First-principles data

Formula & Symmetry & Method & Calculated energy difference ΔE (absorption onset minus band gap) [eV] & Direct absorption edge (α = 10 μm⁻¹) [eV] & Direct optical absorption coefficient α at λ = 589 nm [per μm] & Maximum theoretical PV efficiency for a 0.5-micrometer-thick absorber (direct absorption only) [%] \\
\hline
yttrium cobalt rhodium oxide (Y$_{2}$CoRhO$_{6}$) & P2$_{1}$/c, no. 14 & r²SCAN+U shifted to the HSE06 gap & 0.27 & 3.11 & 0.00 & 6.4 \\
thallium iron palladium bromide (TlFe$_{2}$PdBr$_{8}$) & Cm, no. 8 & r²SCAN+U+rVV10 shifted to the HSE06 gap & 0.13 & 2.10 & 10 & 27.0 \\